Sn(As) in ZnAlAsSe [R3m] was studied in r2SCAN, against HSE06's band edges, where its acceptor level above the VBM equals 1.08 eV and its ionization energy of the deepest defect level, measured from the nearer band edge equals 1.08 eV.
Cu(Zn) in beta-ZnP2 [P21/c] was studied in r2SCAN, against HSE06's band edges, where its acceptor level above the VBM equals 0.36 eV and its ionization energy of the deepest defect level, measured from the nearer band edge equals 0.36 eV.